Computed values

[MACE-MPA-0 (machine-learned potential)] monoclinic AgAl5Co [Cm, no. 8]: bulk modulus K = 90 GPa